First-principles data

| crystal | symmetry | theory | computed Eg [eV] |
|---|---|---|---|
| Rb6AuH2Cl3 | C2/m | HSE06 | 3.82 |
| ZnSb2O3Cl2 | No. 62 | HSE06 | 4.99 |
| NbVTe4 | No. 10 | HSE06 | 0.00 |
| CsLiSnCl6 | No. 149 | HSE06 | 4.47 |
| Mn3V2O8 | No. 82 | HSE06 | 2.87 |
| avogadrite (KBF4) | - | GW (G0W0 from r²SCAN) | 13.78 |
| Ba4Sb2SiS11 | No. 36 | HSE06 | 2.47 |
| CrCoP | P-62m | r2SCAN | 0.00 |
| Cs3NbTe2S2 | No. 42 | r²SCAN+rVV10 | 1.98 |
| YbZn2Sb2 | No. 164 | HSE06 | 0.00 |
| Ca2ZnSnF8 | No. 10 | HSE06 | 4.47 |
| KSrNb2O6F | No. 71 | HSE06 | 3.40 |
| Cr3Ga | No. 225 | HSE06 | 0.00 |
| Zr4VN4 | No. 87 | r2SCAN | 0.00 |
| ScMg4Ag | No. 123 | r2SCAN | 0.00 |
| struvite-type RbMgAsO4·6H2O | - | HSE06 | 6.32 |
| Gd2YMg3AgAu2 | No. 38 | r2SCAN | 0.00 |
| Mg4Cu2Zn3 | No. 12 | r2SCAN | 0.00 |
| K2SrGeCl6 | No. 146 | r²SCAN+rVV10 | 4.27 |
| VH2Cl6 | C2 | HSE06 | 2.10 |
| KNa2RuCl6 | R3 | r²SCAN+rVV10 | 0.67 |
| MgZrRhIn | F-43m | HSE06 | 0.72 |
| GdVO2(SeO3)2 | No. 11 | HSE06 | 2.75 |
| KNi2S3 | No. 166 | HSE06 | 1.45 |
| CuIn2F8 | C2/m | r2SCAN | 1.26 |
| Ba2NpRuO6 | No. 225 | r²SCAN+U | 0.00 |
| Ag5MgSbO6 | No. 163 | HSE06 | 1.13 |
| Sr6Ge2NS | No. 14 | r²SCAN+rVV10 | 0.00 |
| Rb3Cd2Br7 | No. 139 | HSE06 | 2.75 |
| CaPtF6 | No. 12 | r2SCAN | 3.16 |
| Cs2HfTe3 | Cmcm | HSE06 | 1.59 |
| Ag(HF2)2F2 | No. 12 | HSE06 | 2.63 |